{"compound": "Mo Σ3(112) GB + V_Mo (loose site, 2× cell)", "method": "r2SCAN", "energy of segregation per defect [eV]": -0.483, "excess volume per unit area [Å]": 0.498}
{"compound": "O/Ru(0001) system at an applied strain of -2.5%", "method": "the mean of r2SCAN and BEEF-vdW", "ΔE_ads(O, θ = 1/4 ML) [eV]": -2.70, "adsorption energy of oxygen on increasing the coverage from 1/4 to 1/2 ML [eV]": -2.16, "incremental adsorption energy of O from 1/2 to 1 ML coverage [eV]": -1.46, "work function change at 1/4 ML [eV]": 0.26, "energy change ΔE for reversing the order of the top two layers beneath an oxygen adlayer [eV/atom]": 0.00}